Task: estimate the LAK on r2SCAN geometries result for an In atom (neighbours O at 2.06, 2.10, 2.10, 2.18 and 2.21 Å; nearest metal In at 3.17 Å; 4.57 Å from the defect) at an O vacancy (charge +1; the missing O was bonded to 2 In and 1 Ga; nearest metals In at 1.9 Å, In at 2.0 Å, Ga at 2.6 Å, Ga at 2.7 Å and In at 3.5 Å) in non-crystalline InGaZnO₄ (remark: a learned potential made the glass).
Answer: atomic s spin population ρs in the PAW sphere 0.001 electrons, α minus β p-electron population in the atom's PAW sphere 0.000 electrons and l = 2 spin population in the atom's PAW augmentation sphere 0.000 electrons

Task: estimate the r2SCAN+rVV10 result for one H2O molecule in normal-density SiO₂ continuous random network generated by bond switching (at one cell's bottleneck, in a ring of 7 Si and 7 O atoms, centred 2.33 Å from the nearest atom of the undisturbed glass, closest contact H to O 1.80 Å, at the transition state) (remark: the glass is a bond-switching model).
Answer: guest harm. vib. freq. (7th highest, glass fixed) 250 cm-1 and guest harm. vib. freq. (8th highest, glass fixed) 210 cm-1